First-principles data

* triclinic C16H12Br2N4Zn (space group P-1, no. 2): r2SCAN+rVV10 mean Zn Bader volume 12.6 Å^3, mean C Bader volume 10.4 Å^3, mean N Bader volume 14.1 Å^3, mean H Bader volume 6.4 Å^3, mean Br Bader volume 41.9 Å^3
* Y2Ni5C3 (space group P4/mbm): DFT-r2SCAN plasma energy 1.53 eV, Fermi-surface rms average of v_F 1.96 ×10⁵ m/s, product of electrical resistivity ρ and carrier mean free path λ 44.3 ×10⁻¹⁶ Ω m², smallest intraband plasma frequency 1.50 eV, highest plasma frequency ω_p in any direction 1.58 eV, resistivity scaling figure of merit ρλ for the best axis 40.2 ×10⁻¹⁶ Ω m²
* NiPt2 (space group Immm): DFT-r2SCAN mean Ni Bader volume 10.0 Å^3, mean Pt Bader volume 15.9 Å^3
* PdPt5 (space group P4/mmm): DFT-r2SCAN theoretical fundamental gap including spin–orbit effects 0.00 eV
* tetragonal Ca2Ni3PtSb4 (space group P-4m2, no. 115): DFT-r2SCAN interband contribution to ε_2 at 3 eV 9.5, interband contribution to ε_2 at 5 eV 7.9
* PrNiO3 perovskite (space group Pnma, no. 62): r2SCAN+U maximum ρλ over the transport axes 38.5 ×10⁻¹⁶ Ω m², transport spin polarisation 100 %
* rhombohedral Rb2K2HgP2 (space group R-3m, no. 166): r2SCAN+rVV10 mean atomic volume 37.2 Å³ per atom
* monoclinic SrAuCrTe3 (space group P2_1/m, no. 11): r2SCAN+rVV10 G 19.5 GPa, Young modulus 50.8 GPa, Poisson's ratio 0.30, calculated density 7.31 g/cm³, incompressibility K 41.1 GPa, A_U 2.1
* trigonal RuRh2Pd2 (space group P-3m1, no. 164): DFT-r2SCAN interband contribution to ε_2 at 0.5 eV 193, interband contribution to ε_2 at 0.75 eV 124, interband contribution to ε_2 at 1 eV 96, interband contribution to ε_2 at 1.25 eV 70, interband contribution to ε_2 at 1.5 eV 46, interband contribution to ε_2 at 2 eV 27
* orthorhombic Y3Cu4Zn4 (space group Immm, no. 71): DFT-r2SCAN Cu–Zn nearest-neighbor distance 2.43 Å, Y–Cu nearest-neighbor distance 3.00 Å
* monoclinic MgVSiO5 (space group Cc, no. 9): r2SCAN+U mean atomic volume 10.3 Å³ per atom
* orthorhombic Sc2NiPt2Cu (space group Ibam, no. 72): DFT-r2SCAN real part of the dielectric constant at a wavelength of 633 nm 1.8, imaginary part of the relative permittivity at 633 nm 27